Simulation summary

When the electron-attachment-induced fragmentation of vapor-phase HfO2 into HfO⁻ and neutral O is calculated with ωB97M-V//ωB97X-D3(BJ) (remark: not checked against measurements), the thermodynamic energy threshold E_thr at 0 K is 4.75 eV.

When the gas-phase dissociative ionization e⁻ + AcOnBu → CH3CH2CH2CH2O + CH3CO⁺ + 2 e⁻ (parent molecule: butyl acetate) is calculated with B2GP-PLYP-D3(BJ)//ωB97X-D3(BJ) (remark: this method's mean absolute error is over its lab check's limit), the thermodynamic energy threshold E_thr at 0 K is 11.10 eV.

We ran ωB97M-V//ωB97X-D3(BJ) on the gas-phase dissociative electron attachment e⁻ + ZrCl3I → ZrCl3⁻ + I (remark: not checked against measurements; a ground state's spin is unsure) and found that its thermodynamic energy threshold E_thr at 0 K is 1.83 eV.

When the gas-phase ion-pair formation e⁻ + W(CO)4(CNMe) → W(CO)4⁺ + CNMe⁻ (as loosely held pieces) + e⁻ (CNMe: methyl isocyanide) is calculated with PBE0-D3(BJ)//ωB97X-D3(BJ) (remark: not checked against measurements), the thermodynamic energy threshold E_thr at 0 K is 10.79 eV.

We ran r2SCAN-D4//ωB97X-D3(BJ) on the gas-phase dissociative electron attachment e⁻ + Rh(thd)(CO) → Rh(CO)⁻ + thd (thd: 2,2,6,6-tetramethyl-3,5-heptanedionato) (remark: not checked against measurements) and found that its thermodynamic energy threshold E_thr at 0 K is 2.37 eV.

We ran ωB97M-V//ωB97X-D3(BJ) on the gas-phase dissociative electron attachment e⁻ + BCpCl2 → BCl2⁻ + Cp (remark: not checked against measurements) and found that its thermodynamic energy threshold E_thr at 0 K is 2.26 eV.

When the gas-phase dissociative ionization e⁻ + SeH(SiMe3) → SeH⁺ + SiMe3 + 2 e⁻ is calculated with PBE0-D3(BJ)//ωB97X-D3(BJ) (remark: not checked against measurements), the thermodynamic energy threshold E_thr at 0 K is 13.25 eV.

We ran B2GP-PLYP-D3(BJ)//ωB97X-D3(BJ) on dissociative ionisation of gas-phase C2H4 by electron impact, giving CH2⁺, neutral CH2 and 2 outgoing electrons (parent molecule: ethylene) (remark: this method's mean absolute error is over its lab check's limit) and found that its thermodynamic energy threshold E_thr at 0 K is 17.58 eV.

We ran r2SCAN-D4//ωB97X-D3(BJ) on the gas-phase dissociative electron attachment e⁻ + Sn(OH)4 → Sn(OH)3 + OH⁻ (remark: not checked against measurements) and found that its thermodynamic energy threshold E_thr at 0 K is 1.95 eV.

We ran ωB97M-V//ωB97X-D3(BJ) on the gas-phase dissociative ionization e⁻ + GeMe(NMe2) → Ge(NMe2)⁺ + CH3 + 2 e⁻ (remark: not checked against measurements) and found that its thermodynamic energy threshold E_thr at 0 K is 9.12 eV.

When the electron-attachment-induced fragmentation of vapor-phase CCl2BrI into CCl2I⁻ and neutral Br is calculated with CCSD(T)//ωB97X-D3(BJ) (remark: not checked against measurements), the thermodynamic energy threshold E_thr at 0 K is -0.01 eV.

When the gas-phase ion-pair formation e⁻ + Bi(NH2)2 → Bi(NH2)⁺ + NH2⁻ + e⁻ is calculated with r2SCAN-D4//ωB97X-D3(BJ) (remark: not checked against measurements), the thermodynamic energy threshold E_thr at 0 K is 8.72 eV.

When the Pd⁺ + Br⁻ ion-pair channel in gas-phase electron–PdBr collisions is calculated with CCSD(T)//ωB97X-D3(BJ) (remark: not checked against measurements; includes a large, rough spin-orbit shift), the thermodynamic energy threshold E_thr at 0 K is 7.38 eV.

We ran r2SCAN-D4//ωB97X-D3(BJ) on the gas-phase dissociative ionization e⁻ + AlBr3(PMe3) → AlBr2(PMe3) + Br⁺ + 2 e⁻ (remark: not checked against measurements) and found that its thermodynamic energy threshold E_thr at 0 K is 16.26 eV.

When the gas-phase electron-impact dissociative ionization e + Ir(CO)2(NO) → Ir(CO)2⁺ + NO + 2e is calculated with PBE0-D3(BJ)//ωB97X-D3(BJ) (remark: not checked against measurements; a ground state's spin is unsure), the thermodynamic energy threshold E_thr at 0 K is 10.63 eV.

When the gas-phase dissociative ionization e⁻ + GeCl4(py) → GeCl4 + pyridine⁺ + 2 e⁻ (py: pyridine) is calculated with ωB97M-V//ωB97X-D3(BJ) (remark: not checked against measurements), the thermodynamic energy threshold E_thr at 0 K is 9.27 eV.

When the electron-attachment-induced fragmentation of vapor-phase CBr2I2 into CBrI2⁻ and neutral Br is calculated with ωB97M-V//ωB97X-D3(BJ) (remark: not checked against measurements), the thermodynamic energy threshold E_thr at 0 K is -0.18 eV.

We ran CCSD(T)//ωB97X-D3(BJ) on the gas-phase ion-pair formation e⁻ + BCl(OEt) → B(OEt)⁺ + Cl⁻ + e⁻ (remark: not checked against measurements) and found that its thermodynamic energy threshold E_thr at 0 K is 8.35 eV.

When the gas-phase electron–IrOI collision process yielding the IrI⁺ fragment ion, a neutral O atom and 2 free electrons is calculated with r2SCAN-D4//ωB97X-D3(BJ) (remark: not checked against measurements; a ground state's spin is unsure), the thermodynamic energy threshold E_thr at 0 K is 13.74 eV.

We ran r2SCAN-D4//ωB97X-D3(BJ) on the reaction RuF3(g) + e⁻ → RuF2⁺(g) + F⁻(g) + e⁻ (remark: not checked against measurements) and found that its thermodynamic energy threshold E_thr at 0 K is 10.41 eV.

When the gas-phase dissociative electron attachment e⁻ + AlMe2(OSiMe3) → AlMe2⁻ + OSiMe3 is calculated with PBE0-D3(BJ)//ωB97X-D3(BJ) (remark: not checked against measurements), the thermodynamic energy threshold E_thr at 0 K is 4.83 eV.

We ran PBE0-D3(BJ)//ωB97X-D3(BJ) on the gas-phase dissociative ionization e⁻ + InMeF → InF⁺ + CH3 + 2 e⁻ (remark: not checked against measurements) and found that its thermodynamic energy threshold E_thr at 0 K is 10.45 eV.

We ran B2GP-PLYP-D3(BJ)//ωB97X-D3(BJ) on the gas-phase dissociative ionization e⁻ + AlH(NEtMe2) → Al(NEtMe2) + H⁺ + 2 e⁻ (remark: not checked against measurements) and found that its thermodynamic energy threshold E_thr at 0 K is 16.61 eV.

We ran ωB97M-V//ωB97X-D3(BJ) on the gas-phase dissociative ionization e⁻ + In(vinyl)2 → In(vinyl) + C2H3⁺ + 2 e⁻ (remark: not checked against measurements) and found that its thermodynamic energy threshold E_thr at 0 K is 9.87 eV.